DFT results

amorphous Si<sub>3</sub>N<sub>4</sub> surface with 4.3 NH<sub>2</sub> nm⁻² and 4.3 NH nm⁻², reaction Ru(dmbd)(CO)3 → RuC9H10O3(NH2)* (in which the surface's Si-N bond parts, with what it took from the surface in brackets; Ru(dmbd)(CO)3 = tricarbonyl(2,3-dimethylbutadiene)ruthenium), simulation cell cross-section 1.16 nm² | optB88-vdW//r2SCAN+rVV10 (remark: not checked against measurements; its edge-sharing tetrahedra may be unusually reactive; one patch of a glass that a learned potential made; the slab has a lower form) | reaction energy (from the separated reactants to the adsorbed products) -0.64 eV
the reaction CH2CH(O)CHC* → CHCH(O)CHC* + H* on Ir(111) | rev-vdW-DF2 (remark: not checked against measurements) | reaction energy (each species adsorbed separately) 0.37 eV
copper dialuminide (I4/mcm), interstitial-interstitial H–N complex, theta phase, supercell of 96 atoms when defect-free | DFT (r2SCAN) (remark: not checked against measurements) | binding energy (of the most stable configuration found, positive if they attract) 0.134 eV
the gas-phase reaction Ni(thd)2 → Ni(thd) + thd, thd: 2,2,6,6-tetramethyl-3,5-heptanedionato | a collision-limit estimate on PBE0-D3(BJ) (remark: not checked against measurements; a ground state's spin is unsure) | log10 of an upper bound on the high-pressure rate constant in s⁻¹ (200 °C) -19.1 | log10 of an upper bound on the high-pressure rate constant in s⁻¹ (300 °C) -11.8 | log10 of an upper bound on the high-pressure rate constant in s⁻¹ (400 °C) -6.6